Crystal, Symmetry, Theory, V/N [Å³/atom]
FeCrIrO6, "P-31c, trigonal", r²SCAN+U, 10.2